low-density a-InGaZnO₄ (ρ = 5.24 g/cm³), In atom (bonded to 5 O at 2.11 to 2.22 Å), non-defective cell, melt-quench realization 1 by HSE06 on r2SCAN geometries (remark: such values missed their lab check, which had only other elements; a learned potential made the glass) => C_Q (e²qQ/h) of ¹¹⁵In 220 MHz